Calculated properties

Compound & Symmetry & Case & Method & Remark & Result \\
\hline
K2MgCoH6 & P-3 & neutral H interstitial, 30-atom cell & HSEsol & - & density of states within about 0.4 eV of the Fermi level 0.160 states/eV per atom \\
La$_{2}$AgSi$_{2}$ & P4/mbm & B$_{i}$ (q = 0), 30-atom supercell, elemental reference states & HSE06 & doubtful: it includes the strain energy of another functional's geometry & formation energy 0.8 eV \\